First-principles data

crystal; theory; remark; result
Sn(100) bonded to TaB(111) (CrB structure); r2SCAN+rVV10; -; "work of separation 2.23 J/m²; work of adhesion (at most twice the metal's surface energy) 1.19 J/m²; contact angle 0 degrees; spacing 2.07 Å"
monoclinic MgGeO3(110) grown on monoclinic Al2O3(100); r2SCAN+rVV10; -; "work of separation 0.68 J/m²; shortest distance across 1.87 Å; interface dipole 0.17 eV"
Ir(111) on Sb2O3(100) (valentinite structure); r2SCAN+rVV10; this method failed a lab check: a work of adhesion's change between two substrates; "work of separation 0.86 J/m²; work of adhesion (at most twice the metal's surface energy) 0.86 J/m²; contact angle 135 degrees"
β-Ta2N(11-2-1) grown on tetragonal MnO2(100); r2SCAN+rVV10; this method failed a lab check: work of separation; work of separation 4.55 J/m²